Task: estimate the r2SCAN result for Ir3Tc in contact with a-HfSiO4 (remark: a learned potential made the glass; this method failed a lab check: effective work function on HfO₂).
Answer: effective work function 5.029 eV